First-principles data

| Formula | Theory | Remark | log10 k$_{fwd}$ (s⁻¹) at 200 °C | log10 k$_{fwd}$ (s⁻¹) at 300 °C | log10 k$_{fwd}$ (s⁻¹) at 400 °C | log10 of the reverse rate constant in s⁻¹ at 300 °C, per site at unit coverages |
|---|---|---|---|---|---|---|
| CH$_{2}$NH$_{2}$* dissociation into CH$_{2}$* and NH$_{2}$* on Rh(111) | harmonic transition-state theory on r2SCAN+rVV10//rev-vdW-DF2 | the same calculation in rev-vdW-DF2 missed its lab check on barriers; the slab's lower magnetic state isn't used | -1.2 | 1.4 | 3.2 | -0.6 |